Task: estimate the PBEsol result for layered LiRhO2 [R-3m, rhombohedral].
Answer: elastic tensor component C33 163.9 GPa, elastic tensor component C44 35.37 GPa, Poisson's ratio from the Hill-averaged bulk and shear moduli 0.328, polycrystalline longitudinal sound velocity 5.630 km/s, polycrystalline shear wave velocity 2.849 km/s and θD from the mean sound velocity 452.0 K

When AlN (P63mc) at ambient pressure is measured, the longitudinal speed of sound is 10.4 km/s. When AlN (hexagonal, P63mc) at ambient pressure is measured, the Poisson's ratio is 0.25 (ceramic). When AlN (wurtzite, P63mc) at ambient pressure is measured, the C33 is 390 GPa (300 K), the C44 is 125 GPa (298 K), the transverse speed of sound is 6333 m/s, or 6.333 km/s and the Debye temperature is 1150 K.
Q: What does PBEsol give for wurtzite aluminum nitride [P6_3mc, hexagonal] (at 5 GPa)?
A: The elastic tensor component C33 is 369.9 GPa, the elastic tensor component C44 is 113.0 GPa, the Poisson's ratio from the Hill-averaged bulk and shear moduli is 0.270, the polycrystalline longitudinal sound velocity is 10.70 km/s, the polycrystalline shear wave velocity is 6.002 km/s and the θD from the mean sound velocity is 916.5 K.